Computed values

1. KNbS3 [R3m]: DFT (PBE) ΔE_f -0.98 eV atom⁻¹
2. Rb3NbO8 [I-42m]: vdW-DF-cx ΔE_f -1.68 eV atom⁻¹
3. Ge4S2SeTe [Pm]: MACE-MPA-0 (machine-learned potential) (remark: doubtful: it includes the strain energy of another functional's geometry) ΔE_f -0.18 eV atom⁻¹
4. Ba2TaTiO6 [Fm-3m]: RPBE (remark: doubtful: it includes the strain energy of another functional's geometry) ΔE_f -2.79 eV atom⁻¹
5. NiVSbO6 [Cc]: DFT (PBE) (remark: not the ground state; doubtful: it includes the strain energy of another functional's geometry) ΔE_f -1.46 eV atom⁻¹
6. ordered Zr0.25Ti0.75Si [Pmm2]: MS2 (remark: doubtful: it includes the strain energy of another functional's geometry) ΔE_f -0.44 eV atom⁻¹
7. Mn2CoNi5 [Pmmm]: revPBE (remark: doubtful: it includes the strain energy of another functional's geometry) ΔE_f -0.04 eV atom⁻¹
8. La3Ta2N3O4 [I-4m2]: DFT (PBE) (remark: doubtful: it includes the strain energy of another functional's geometry) ΔE_f -2.42 eV atom⁻¹
9. lead titanium oxide (PbTiO3) [R3m]: SevenNet-l3i5+D3(BJ) (machine-learned potential) ΔE_f -2.36 eV atom⁻¹; vs observed: PbTiO3 (P4mm): formation enthalpy = -1195 kJ/mol (298 K)
10. TaWSSe3 [P3m1]: DFT (PBE) (remark: doubtful: it includes the strain energy of another functional's geometry) ΔE_f -0.70 eV atom⁻¹
11. Li2ZrMoO4 [P-6m2]: DFT (PBE) ΔE_f -2.11 eV atom⁻¹
12. ZrPbSe4 [P-3m1]: PBE+D3(BJ) ΔE_f -0.68 eV atom⁻¹